HfNI in P21/m; r²SCAN+D4 (remark: without LO-TO splitting); top zone-centre optical mode: 775 1/cm
Li2Ba3Ag2Au2 in I4/mmm, wavelength: 530, thickness: 10; PBE, from the optical spectrum; plasma frequency of the conduction electrons: 3.56 eV
tetragonal Li2MgIr2 in #139; r²SCAN+rVV10 (remark: the magnetic order is undecided); total magnetic moment per atom: 0.07 Bohr magnetons per atom
trigonal Y3Pd2Pt4In3 in #164; PBEsol; formation energy from the elements: -0.89 eV atom⁻¹
tetragonal LiV2ReO9 in #85; HSE06; calculated direct band gap: 2.40 eV; crystallographic density D_x: 3.29 g/cm3
hexagonal RbWPN4 in #173; HSE06; calculated E_g: 3.46 eV
AgGaI4 in I-4; r²SCAN+rVV10; cell volume per atom: 38.3 Å3/atom
Ti2AuBe2 in P4/mbm; r2SCAN; crystallographic density D_x: 7.82 g/cm3; E_compound − E_competing phases: -40 meV atom⁻¹; atomisation energy per atom: 4.45 eV atom⁻¹; electronic density of states at the Fermi level N(E_F): 0.43 per eV per atom
DyBiOS2 in P4/nmm; HSE06 (remark: 4f levels left out); calculated direct band gap: 1.15 eV
double perovskite K2NaGaF6; r²SCAN+rVV10; formation energy from the elements: -3.13 eV atom⁻¹
monoclinic neodymium pyrogermanate in #14; r2SCAN (remark: 4f levels left out); calculated direct band gap: 4.50 eV
tetragonal Sc2Au2Sn in #127; r2SCAN; solar absorptivity of a planar surface: 38 %; −ε′/ε″ (633 nm): 0.00; reflectance at 633 nm: 60 %; daylight transmittance at a film thickness of 10 nm: 18 %; reflectance contrast between polarisations at 633 nm: 2 points; ratio of the second-largest to the largest principal plasma energy: 0.45
monoclinic Hg2OCl in #12; r²SCAN+rVV10; calculated E_g: 1.62 eV
monoclinic HfI2 in #11; r²SCAN+rVV10; cell volume per atom: 32.0 Å3/atom
cotunnite (PbCl2) in Pnma, temperature: 300, carriers: holes, doping: 19; r2SCAN; POP share of the total hole scattering rate at room temperature (pure crystal): 98 %; hole deformation potential: 1.2 eV; ε_∞ (AMSET input): 4.7
Os2AlSi in P4/mmm; time-dependent LDA; main EELS peak energy (TDDFT): 25.0 eV